First-principles data

formula  symmetry  case  theory  remark  result
bare WC(0001), ending in W  -  ordered monolayer of the phosphonic acid C12H27O3P (R-PO(OH)2 → RPO3H* + ½ H2, R = dodecyl), packing density 3.9 molecules/nm², 2 per supercell  rev-vdW-DF2  not checked against measurements  per-molecule reaction energy ΔEr (from the uncoated surface and gaseous reactant, ΔEr < 0 favorable) -3.65 eV; monolayer formation energy per unit area from the uncoated surface and the gas (negative if favourable) -14.2 eV/nm²; work function Φ of the uncoated substrate 5.16 eV
(CH3)2NNH2* on Ru(0001) at an acac precoverage of 2.5 nm⁻²  -  1.59 nm² cell, acac: acetylacetonate  RPBE//rev-vdW-DF2  the same calculation in rev-vdW-DF2 missed its lab check on clean surfaces; the clean surface's cell may differ in width  ΔE_ads relative to the clean surface (positive = weaker adsorption) 0.55 eV
unmodified TiN (100) surface  -  ordered monolayer of the carboxylic acid C12H25NO2 (R-COOH → RCOO* + ½ H2, R = 11-aminoundecyl), packing density 4.48 molecules/nm², 2 per supercell  r2SCAN+rVV10 on rev-vdW-DF2 geometries  this kind of calculation missed its lab check; such changes were mostly too negative  work function change upon coating -0.63 eV
SiH3Cl adsorbed on the silicon-terminated (112) face of tetragonal WSi2 already carrying 9.6 silicon adatoms per square nanometer  -  1.24 nm² surface supercell  rev-vdW-DF2  -  maximum Si-H bond length within the adsorbate 1.50 angstrom; Si–Cl bond length in the adsorbate 2.09 angstrom
cubic indium monophosphide  F-43m  diffusion of interstitial platinum, path: the lowest for long-range travel, charge 0  r2SCAN  this method missed its lab check  minimum eigenvalue of ΔPij = Pij(saddle) − ⟨Pij(ground state)⟩, averaged over orientations, P being the elastic dipole tensor (positive for expansion) -4.3 eV; second-largest eigenvalue of the migration dipole tensor P_sad − ⟨Pgs⟩, ground state averaged over its orientations, positive sign for dilation -3.7 eV; highest principal value of the activation elastic dipole tensor (saddle point minus orientation-averaged ground state, positive for expansion) 4.0 eV
Ge(111), with one H on each top Ge atom, after adsorbing 14.4 O per nm²  -  1.25 nm² cell  HSE06//r2SCAN+rVV10  a rebuilt layer, which a real surface needn't reach; r2SCAN+rVV10 missed its lab check on level shifts  ΔE_vac vs. the unmodified surface (referenced to the potential deep in the slab) 0.99 eV
amorphous InZnO_x (In/Zn = 2/1)  -  Zn atom (neighbours O at 1.93, 1.99, 1.99 and 2.06 Å; nearest metal Zn at 2.92 Å; 2.44 Å from the defect) at interstitial H (charge +1; as a hydroxyl; nearest metals Zn at 2.4 Å, Zn at 2.6 Å, In at 2.7 Å, In at 2.9 Å and In at 2.9 Å)  LAK ΔSCF on r2SCAN geometries  not checked against measurements; a learned potential made the glass; without the cell's charged background, about 0.2 eV higher per unit of positive charge  Zn 2p binding energy relative to the average for zinc in the defect-free film 0.76 eV
m-zirconium(IV) oxide  -  Ir(Zr), charge +1, spin 1, about C1 symmetry, nucleus: O with 1 Ir at 1.85 Å and 2 Zr at 2.18 to 2.27 Å, 1.85 Å from the atom with the most spin  HSE06  the ground state is unsure  ¹⁷O HFC principal value Aii (lowest in magnitude) 13.2 MHz; ¹⁷O HFC principal value Aii (second largest in magnitude) -19.9 MHz; ¹⁷O HFC principal value Aii (greatest in magnitude) -32.4 MHz; core-polarisation term of the isotropic ¹⁷O HFCC 20.6 MHz
the aqueous cleavage of the Si-N bond of SiF2-NH in the ring SiF2NH(SiH2NH) (a cluster model of silicon nitride) by acid hydrolysis with H3O⁺  -  3 further explicit waters, etchant at 1 mol/L, direct path with no adduct  DLPNO-CCSD(T)/CBS//B3LYP-D4 plus ωB97M-V/SMD solvation  this method missed its lab check; rough, as its top isn't a saddle; ωB97M-V's Si-N barriers are far below those from measured etch rates  largest free energy barrier at 25 °C measured from the reactants or any preceding minimum 39.0 kJ/mol; lg(k/s⁻¹) per bond from Eyring theory at 25 °C and c(etchant) = 1 mol/L 6.0
amorphous InZnO_x (In/Zn = 1/2)  -  O atom (bonded to 1 In and 3 Zn; 2.68 Å from the defect) at an O vacancy holding one H (charge -1; as H on metal; the missing O was bonded to 2 In and 2 Zn; nearest metals Zn at 1.9 Å, In at 1.9 Å, Zn at 2.4 Å, In at 2.6 Å and Zn at 3.0 Å)  HSE06 on r2SCAN geometries  such values missed their lab check; a learned potential made the glass; it may ionize in a larger cell; metals trap two of the electrons, and in HSE06 such forms are almost never as stable as charge +1  ¹⁷O quadrupole coupling C_Q (eQV_zz/h) -2.08 MHz
regular Ga-O bond near the interface of amorphous SiO2 on β-Ga2O3(-201)  -  0.0 Å into the β-Ga2O3 from interface 1, total charge 0, reaction: Ga-O + HCl → Ga-Cl + H-O  r2SCAN + transition-state theory with a kT/h prefactor  one path at one site in one model; the bonds that change differ from those named; not checked against measurements  log10 of the forward rate constant (s⁻¹) from the ZPE-corrected barrier at 125 °C -3.8; log10 of the forward rate constant (s⁻¹) from the ZPE-corrected barrier at 400 °C 3.3; log10(k_rev/s⁻¹) with zero-point energy correction at 125 °C -4.9; log10(k_rev/s⁻¹) with zero-point energy correction at 400 °C 2.6
ligand exchange between [NbO(O2)2(H2O)2]⁻ and H2O2 yielding [Nb(O2)3(H2O)2]⁻ and H2O in aqueous solution  -  ligand, in any protonation state: peroxide  PBE0-D3(BJ)/SMD//B3LYP-D4 with no outer waters  not checked against measurements, and ωB97M-V/SMD's mean absolute error on binding constants is 9.3 log units  decadic logarithm of Keq at 25 °C 2.7
the gas-phase dissociation CrO2(OiPr)2⁻ → CrO2(OiPr)⁻ + OiPr  -  -  ωB97M-V//ωB97X-D3(BJ)  not checked against measurements; the double hybrid and the other functionals disagree  fragmentation energy at 0 K 3.04 eV
SiCl3F adsorbed on silicon-terminated ZrSi2(021) (lattice axes c < a < b)  -  -  detailed balance with unit sticking on rev-vdW-DF2  this method missed its lab check on binding energies  log10 k_des(200 °C) in s⁻¹ 12.9; log10 k_des(300 °C) in s⁻¹ 13.4; log10 k_des(400 °C) in s⁻¹ 13.7
Ga vacancy near the Al2O3/Ga-terminated GaAs(001) interface  -  9.0 Å into the GaAs from interface 2, the lower cation-terminated (001) face of GaAs against Al2O3, at a site bonded to 4 As  r2SCAN  one site in one model; the defect moves or rebonds away from this site; not converged with the cell's size; the same calculation in HSE06 missed its lab check  E(+1/-2) − EV, with EV of GaAs 0.17 eV
H adatom on acetylacetonate-covered Rh(211) (1.7 ligands nm⁻²)  -  1.78 nm² cell, acac: acetylacetonate  optB88-vdW//rev-vdW-DF2  the same calculation in rev-vdW-DF2 missed its lab check on clean surfaces  formation energy E_f with respect to gaseous H2 -0.53 eV
monoclinic indium gallium zinc oxide (InGaZnO4)  P2/m  W(In)–V(Ga) center, cation-ordered model, 6-fold O-coordinated In site, mean neighbour distance 2.19 Å, spin moment 0 μB at charge 0 and 1 μB at charge -1, higher-energy local minimum at charge 0  HSE06  the same atoms are lower as another defect; from an extrapolated curve; such values missed their lab check  lattice relaxation energy in charge state -1, starting from the relaxed structure of charge state 0 1.14 eV; Huang-Rhys parameter for charge state -1, from the relaxed geometry of charge state 0 47
low-cristobalite SiO2(101) with 4.9 single silanol groups per square nanometre  -  reaction O-VO(OiPr)2* + H2O → O-VO(OH)(OiPr)* + iPrOH (co-reactant's ligand exchange; following O-H* + VO(OiPr)3 → O-VO(OiPr)2* + iPrOH; the grafted V is bonded to one O of the surface), surface cell area 1.63 nm²  HSE06-D3(BJ)//r2SCAN+rVV10  not checked against measurements; the reference surface relaxed to a lower form  reactant adsorption energy (negative if bound) -0.69 eV; reaction energy from separated reactants to separated products 0.33 eV; energy of the separated products relative to the separated reactants, at the best site found 0.28 eV; reaction energy excluding product desorption (separated reactants to adsorbed products) -0.50 eV; desorption energy of the gas-phase product 0.84 eV
aqueous Ta-O scission with OH⁻ as the etching species (TaO(OH)2-OTaO(OH)2 cluster for Ta2O5)  -  etchant at 1 mol/L, no additional explicit waters, hydrolysis path  PBE0-D3(BJ)/SMD//B3LYP-D4  this method missed its lab check; rough, as its top isn't a saddle; the metal has fewer neighbors than in many solids, so may react far more easily than its film; the metal may hold too few waters; with so few waters the barrier may be far off; ωB97M-V's barriers on metals are below measured ones; forms with a further bridge, which can be much lower, were left out  largest free energy barrier at 25 °C measured from the reactants or any preceding minimum 61.5 kJ/mol; lg(k/s⁻¹) per bond from Eyring theory at 25 °C and c(etchant) = 1 mol/L 2.0
zincblende cadmium(II) telluride  -  F(Te), -1 charge state, C_2v configuration  PBEsol at r2SCAN's lattice  -  ⟨d(F–Cd)⟩ (defect F, 2 neighbors, 64-site cell, 1 k-point) 2.226 angstrom
GaN  P63mc  Ge on Ga's site at the perfect basal screw dislocation, Burgers vector 1/3⟨11-20⟩, line along ⟨11-20⟩, core structure: shuffle set, in the middle of a six-membered ring, one defect per 12.7 Å of line  r2SCAN  not checked against measurements  +1/-1 charge-state transition energy at the dislocation core, referenced to the bulk valence band edge 2.08 eV
protolytic elimination of HI from TaHI4 + H2 to form TaH2I3 in the gas phase  -  -  ωB97X-D3(BJ)  -  S(products) − S(reactants) at 298 K and 1 bar 34.9 J/(mol K); zero-point energy correction to the reaction enthalpy 5.0 kJ/mol
N migration at Mo(111) (toward the bulk)  -  most weakly bound atom of a 9.7 atoms/nm² N adlayer (5 per cell), the rest remaining adsorbed, from its most stable subsurface site within 2.15 Å of the surface to its most stable site at a depth of 2.15–4.3 Å  r2SCAN+rVV10 on rescaled rev-vdW-DF2 geometries  not checked against measurements; the layer reconstructs the surface, and other reconstructions may be lower; metastable, as a structure with one of the layer's atoms under the surface lies lower; a whole plane shifted sideways, so it may depend on the slab's size; a lower minimum on the outer side makes the barrier from there higher; the saddle leads to a state with another adatom moved  overall activation energy (no ZPE) 1.27 eV
In-Ga-Zn oxide (amorphous, 3:2:1 metal atomic ratio)  -  O atom (neighbours Ga at 1.87 Å (which has 5 O), Zn at 1.93 Å (5 O), In at 2.09 Å (5 O)), quenched, defect-free, sample ID 6, 1 eV broadening applied, energy calibrant: measured ZnO peak  LAK with a full core hole on r2SCAN geometries  such values missed their lab check; a learned potential made the glass  leading-edge position of the O K-edge XAS at σ_abs = 0.25 Mb 531.86 eV; E_centroid (O K-edge XAS, 528–548 eV) 538.76 eV; photon energy of the 1st of 3 absorption maxima at the oxygen K edge 534.4 eV; photon energy of O K-edge absorption peak 2 of 3 539.0 eV; oxygen K-edge NEXAFS peak position (3rd peak out of 3) 544.6 eV
pristine monoclinic HfO2(-111)  -  one impact of a neutral 50 eV Ar atom, 75° from the surface normal, b = 1.67 Å from Hf (0.9 Å below top) and b = 1.94 Å from O (0.4 Å below top), T_slab = 0 K  r2SCAN molecular dynamics  the error in the total energy is over a tenth of the energy lost; one trajectory, not a mean  kinetic energy of the atoms remaining in or on the target in the last MD frame (197 fs) 1.42 eV; potential energy change at the end of the simulation (197 fs) 1.37 eV; dissipated energy E_diss from damping that mimics the surrounding solid (end of run, 197 fs) 0.32 eV
amorphous GaZnO_x (Ga/Zn = 1/1)  -  O atom (bonded to 1 Ga and 2 Zn; 1.69 Å from the defect) at interstitial H (charge -1; as a hydroxyl; nearest metals Zn at 2.6 Å, Ga at 2.6 Å, Zn at 2.7 Å, Zn at 2.8 Å and Ga at 2.9 Å)  LAK on r2SCAN geometries  such values missed their lab check; a learned potential made the glass; metals trap two of the electrons; the sign means little, as η is near 1  ¹⁷O quadrupole coupling C_Q (eQV_zz/h) -3.04 MHz
cubic gallium(III) antimonide (GaSb)  F-43m  (100) equi-biaxial tensile straining with free Poisson relaxation perpendicular to the plane  PBEsol  not checked against measurements  ideal biaxial tensile strength σid (first peak in true stress) 5.72 GPa; biaxial ε_eng at σ_peak 12 %
reaction AlH(CH3)2* → AlH(CH3)* + CH3* on the Al/Sc termination of Al3Sc(111) precovered by I at 5.2 per nm²  -  1.16 nm² surface supercell  harmonic transition-state theory on RPBE//rev-vdW-DF2  an adsorbed state may be short-lived; only an estimate, as no saddle converged  log₁₀ of the forward rate constant kf (s⁻¹) at 200 °C 0.4; log₁₀ of the forward rate constant kf (s⁻¹) at 300 °C 2.4; log₁₀ of the forward rate constant kf (s⁻¹) at 400 °C 3.8
SiH4* + Cl* → SiH3* + HCl* on Ni/Si-terminated NiSi(111) with 6.9 Cl/nm² precoverage  -  1.16 nm² surface supercell  r2SCAN+rVV10//rev-vdW-DF2  not checked against measurements; the layer rearranges into a higher form than its reference, and a lower one may exist  reaction energy with each species adsorbed separately 0.27 eV
(Cl_Se–V_Se) pair, both in one Se plane, in free-standing trigonal-prismatic (2H) monolayer MoSe2  -  -  dielectric-dependent range-separated hybrid r2SCAN  -  stable charge state at midgap Fermi level 0.00 e; most positive thermodynamically stable charge 1 e; stable charge state, min. -1 e
gallium-doped tetragonal ZrO2 (space group P42/nmc) with Ga on 12.5% of its cation sites and compensating vacancies on 3.12% of its O sites  -  in-plane lattice fixed to the polar phase's (111) plane at +2% biaxial strain, most stable orientation of this phase, one Zr28Ga4O62 special quasirandom structure  r2SCAN  the same calculation in r2SCAN+rVV10 missed its lab check; the polar phase is strongly distorted; the tetragonal cell is distorted, and is tetragonal only on average  film energy relative to the polar orthorhombic phase (Pca2_1) film -24.6 meV per formula unit
fluorinated monoclinic ZrO2(-111), with 18.0 F per nm²  -  reaction Zr(NH2)3* + F* + NH3(g) → Zr(NH2)4* + HF(g) at a top Zr atom (originally bonded to 6 F; already out on the surface, 6.4 Å from its lattice site), in a rebuilt form of the surface, 1.33 nm² cell  r2SCAN+rVV10  not checked against measurements; a state may be metastable; includes a rearrangement of the surface; the surface has many rebuilt forms, and lower ones may exist; the surface is metastable, as it has a lower form  ΔE of ligand uptake 1.01 eV